Simulation summary

Ru-Rh-Pt-Al compound RuRhPt₂Al₄ in P4mm, neutral V_Al defect (next to 8 Pt), 32-atom cell, chemical potentials of the pure elements by DFT-LDA (remark: doubtful: it includes the strain energy of another functional's geometry) -> defect formation energy 1.95 eV
Ti-Co-Pd compound Ti₄CoPd in P4/mmm by GGA-PBEsol -> energy of formation -0.38 eV per atom